Calculated properties

| Formula | System | Method | Remark | XPS chemical shift of Zn 2p3/2 from the substrate component [eV] |
|---|---|---|---|---|
| fluorinated wurtzite-phase ZnO(10-10) carrying 11.9 F/nm² | surface Zn atom (bonded to O and 2 F, and to 2 F of the adsorbate; 2.7 Å below the adsorbate-free surface's top heavy atom) beside reacted NF3 (split into NO (with O from the slab, with no bond to the surface) and 3 × F (on Zn)), adsorbate coverage of 0.75 per nm² | PBEsol ΔSCF on r²SCAN+rVV10 geometries | its lab check passed, but had no case like this; the surface is metastable, as it has a lower form; other products may be lower | 0.71 |